First-principles data

We ran r2SCAN+rVV10 on r2SCAN geometries on an interstitial Na atom in porous organosilicate glass (SiCOH) with two methyls per three Si atoms (mean over cells' lowest sites) (remark: not checked against measurements; the glass is a bond-switching model) and found that its ε(+1/0) − E_v is 5.15 eV. We ran DFT (r2SCAN) on a tungsten dopant on a gallium site (WGa) in cubic gallium phosphide (net spin 2 μB at charge +1 and 1 μB at charge 0) (remark: this method missed its lab check) and found that its ε(+1/0) − E_v is 0.82 eV and its E_c − ε(+1/0) is 1.03 eV. We ran hybrid DFT (HSE06) on S on O's site in HfO2 [Pca21] (on the 4a site with 3 Hf + 1 O neighbours at a mean 2.21 Å) (remark: the host's gap may be too narrow) and found that its ε(+4/+2) − E_v is 1.31 eV, its E_c − ε(+4/+2) is 4.77 eV, its ε(+2/0) − E_v is 1.91 eV and its E_c − ε(+2/0) is 4.16 eV. When a tungsten dopant on a silicon site (WSi) in 4H-silicon carbide (in its lowest form at each charge) is calculated with hybrid DFT (HSE06) (remark: not checked against measurements), the ε(+2/+1) − E_v is 1.02 eV, the shift per unit pressure of the (+2/+1) defect level measured from the valence band edge, E_T − E_V is 6 meV/GPa and the pressure coefficient of the energy separation from the (+2/+1) level up to the CBM is -4 meV/GPa. We ran HSE06 + a hydrogenic model with r2SCAN's band mass on interstitial potassium (K_i) in hexagonal gallium nitride (remark: a lower state may be missing; the host's gap may be too narrow; this method missed its lab check) and found that its ε(+1/0) − E_v is 3.19 eV and its E_c − ε(+1/0) is 0.03 eV. We ran hybrid DFT (HSE06) on interstitial titanium (Ti_i) in 2H-tungsten disulfide [P6_3/mmc, #194] (remark: a lower state may be missing; a less sure level; less sure for a partly filled d or f shell; this method missed its lab check) and found that its ε(+2/+1) − E_v is 1.07 eV and its E_c − ε(+2/+1) is 0.52 eV. When a complex of a substitutional carbon atom and a substitutional arsenic atom (CSi–AsSi) in diamond cubic silicon (net spin 0 μB at charge +1 and 1 μB at charge 0) is calculated with DFT (r2SCAN) (remark: the pair isn't bound at some charges; this method missed its lab check), the ε(+1/0) − E_v is 0.30 eV and the E_c − ε(+1/0) is 0.47 eV. We ran r2SCAN+rVV10 with HSE06 band edges on a lithium dopant on a molybdenum site (LiMo) in 2H-molybdenum disulfide [P6_3/mmc, #194] (remark: a charge may not be stable; a lower state may be missing; an unsure finite-size correction) and found that its ε(−2/−3) − E_v is 1.44 eV and its E_c − ε(−2/−3) is 0.03 eV. When a phosphorus dopant on an oxygen site (PO) in α-quartz silica is calculated with G0W0 from r2SCAN + r2SCAN relaxation energies (remark: a charge may not be stable; the host's gap may be too narrow; not converged with the cell's size; not checked against measurements), the ε(+1/0) − E_v is 3.29 eV. We ran G0W0 from r2SCAN + r2SCAN relaxation energies on a silicon dopant on a zirconium site (SiZr) in zirconia (ZrO2) [Pca2_1, #29] (remark: a charge may not be stable; the host's gap may be too narrow; not converged with the cell's size; not checked against measurements) and found that its ε(−1/−2) − E_v is 5.04 eV. We ran hybrid DFT (HSE06) on In substituting for B in free-standing single-layer h-BN (remark: the electrons may not be bound; such values missed their lab check) and found that its ε(−1/−2) − E_v is 6.24 eV and its charge-state transition energy E(-1/-2) on the absolute vacuum scale is -0.33 eV. When interstitial arsenic (As_i) in magnesium oxide (MgO) [Fm-3m, #225] is calculated with r2SCAN with HSE06 band edges (remark: a lower state may be missing; a charge may not be stable; an unsure finite-size correction; the carriers may be the host's own; the host's gap may be too narrow; the guest may have taken a host atom's site), the ε(+5/+3) − E_v is 0.04 eV and the E_c − ε(+5/+3) is 6.50 eV.